Ca₃NTe (space group Pm-3m, #221)
functional: r2SCAN
remark: the magnetic order is undecided
net moment: 0.05 μB/atom

ZnBe₄PoTe₄ (space group R3m, #160)
functional: r2SCAN
net moment: 0.00 μB/atom